PBEsol+U+V predicts that cesium silver iron chloride double perovskite (element: Fe) has an average U value from linear response theory of 5.54 eV and a mean linear-response V (metal–ligand) of 0.37 eV.
DFT-PBE predicts that BaAuP (I4_1md, #109) has a net magnetization of 0.00 Bohr magnetons per atom.
PBEsol+DMFT at 600 K with U = 9.1 eV, paramagnetic gives MnAlF5 (Cmcm) (u: 9.1, double counting: following, kelvin: 600) a maximum persistent local moment μ_loc (one Cartesian component, paramagnetic DMFT) of 4.9 Bohr magnetons and a largest DMFT instantaneous local moment m_inst along the spin quantisation axis of 4.94 Bohr magnetons.
RPBE gives V2B2C (R-3m) (compare: mixture) a V0 (RPBE) of 8.50 Å^3/atom and an E_form (GGA-RPBE) of -0.555 eV per atom.
DFT-r2SCAN gives NaLi2GdBi2 (P-3m1, #164) a net magnetization of 0.00 Bohr magnetons per atom.
DFT-HSE06 gives BiCdS2Cl (Pnma, #62) a calculated Eg of 2.83 eV.
r²SCAN+U fit to orders predicts that Fe3O2F5 (Cmmm, #65) has a spin-wave bandwidth (total-energy mapping method) of 114 meV, a Weiss temperature θ from a fit to spin-configuration energies of -967 K, a magnon velocity from energy mapping of 27.7 km s⁻¹ and a mean-field Néel temperature T_N from energy mapping of 817 K.
r²SCAN linear response predicts that Fe4NiP (P3m1, #156) (transition: Curie) has a mean-field Curie temperature from linear-response theory of 1894 K, a θCW (linear response) of 1647 K, a magnon bandwidth from linear-response theory of 806 meV and a spin-wave stiffness D from linear response of 290 meV Å².
DFT-PBE predicts that Sr3IrN3 (P6_3/m, #176) has a crystal density of 6.00 g/cm^3, a decomposition energy ΔEd (compound minus competing phases) of -60 meV per atom, a cohesive energy of 4.51 eV per atom and a DOS at the Fermi level of 0.70 per eV per atom.
r²SCAN+U predicts that NaVWCl6 (P312) has a max. atomic moment of 2.42 Bohr magnetons and a magnetization of 0.00 T.
r²SCAN+rVV10 gives KH2SCl (Pmma, #51) a mean atomic volume of 22.5 Å^3/atom.
r²SCAN+U gives Cs2NiSnF6 (Fm-3m, #225) a mean atomic volume of 17.5 Å^3/atom.
DFT-HSE06 gives Li3NiOF3 (P4/mmm, #123) an enthalpy of formation of -2.61 eV per atom.
DD-r²SCANH with spin-orbit coupling gives Al3RhO6 (R3, #146) a minimum direct energy gap less the fundamental gap with the dielectric-dependent hybrid DD-r²SCANH of 0.01 eV.
DFT-r2SCAN predicts that Cs2AgF5 (F222, #22) has an enthalpy of formation of -2.13 eV per atom.
DFT-PBE predicts that K2Cd2O3 (P2_1/c, #14) has a net magnetization of 0.00 Bohr magnetons per atom.